When La3Pd2Ag9 in Immm is calculated with DFT (r2SCAN), the shortest Ag–Ag distance is 2.73 angstrom, the Pd–Ag nearest-neighbor distance is 2.85 angstrom, the La–Pd nearest-neighbor distance is 3.01 angstrom and the La–Ag nearest-neighbor distance is 3.16 angstrom. When hexagonal AuZr$_4$GeC$_2$ in P-6m2 is calculated with DFT (r2SCAN), the atomic volume is 17 Å3/atom. We ran DFT (r2SCAN) on hexagonal Mn$_4$ZrHf in P6$_3$mc and found that its magnetic moment per atom is 0.0 Bohr magnetons per atom. We ran DFT (r2SCAN) on trigonal Ga$_2$Pt$_2$Rh in P-3m1 and found that its CIELAB lightness L* is 79, its a* value is 0.00, its b* (CIELAB color) is 4 and its colour coordinate C* (CIELAB) is 4. We ran r2SCAN+U on CsCaUI6 in P-31c and found that its Cs 5p electron count per atom (filled states) is 6.0, its mean energy of the filled cesium 5p states measured from the valence band edge is -8.65 eV, its U 6d electron count per atom (filled states) is 1.8, its U 5f electron count per atom (filled states) is 3.2, its mean energy of the filled uranium 5f states measured from the valence band edge is -0.07 eV and its I 5p electron count per atom (filled states) is 5.5. When orthorhombic Ni$_2$TiSc$_2$ in Immm is calculated with DFT (r2SCAN), the intensity reflection coefficient at 450 nm is 50 %, the intensity reflection coefficient at 550 nm is 52 %, the intensity reflection coefficient at 633 nm is 58 % and the intensity reflection coefficient at 650 nm is 59 %. We ran r2SCAN+rVV10 on orthorhombic Bi$_2$Mg$_2$La in Cmcm and found that its optical absorption per unit volume of a small spherical particle in water between 400 and 700 nm is 13 μm²/μm³ and its optical absorption per unit volume of a small spherical particle in water between 700 and 1350 nm is 5.6 μm²/μm³. When monoclinic HgCeK$_2$S$_4$ in P2/m is calculated with r2SCAN+rVV10, the energy above the convex hull is 63 meV atom⁻¹, the atomization energy per atom is 3.79 eV per atom, the crystal density is 4.39 g/cc and the E$_{form}$ (SOC) is -1.388 eV per atom.